## Pb5Bi2S8 (Cmcm)
r²SCAN results
formation energy per atom: -0.57 eV/atom

## Sc3Zn2Al (Cmmm)
r²SCAN results
formation energy per atom: -0.43 eV/atom

## NaMg31Ge16 (I-43m)
r²SCAN results
formation energy per atom: -0.34 eV/atom

## LaRh3Pb2 (P6/mmm)
r²SCAN results
formation energy per atom: -0.37 eV/atom

## Sr3AlO (P4/mmm)
r²SCAN results
formation energy per atom: -1.27 eV/atom

## Mg2Pb2As3P (C2)
r2SCAN+rVV10 results
formation energy per atom: -0.23 eV/atom

## Gd2HgS4 (Fd-3m)
r²SCAN results
formation energy per atom: -1.72 eV/atom

## Nb3Be3B (Fd-3m)
r²SCAN results
formation energy per atom: -0.16 eV/atom